First-principles data

LAK on r2SCAN geometries run on amorphous InGaZnO₄ with a low mass density of 4.75 g cm⁻³, In atom (with a share of the trapped electrons; neighbours O at 2.08, 2.19 and 2.24 Å; nearest metal Zn at 2.59 Å; 1.79 Å from the defect) at an O vacancy (charge 0; the missing O was bonded to 2 In and 1 Zn; nearest metals In at 1.8 Å, Zn at 2.2 Å, In at 2.5 Å, Ga at 3.3 Å and In at 3.6 Å) (remark: such values missed their lab check, which had only other elements; a learned potential made the glass; includes a lasting rearrangement of the glass) finished: ¹¹⁵In quadrupole coupling C_Q (eQV_zz/h) = -343 MHz, quadrupole asymmetry parameter η = 0.63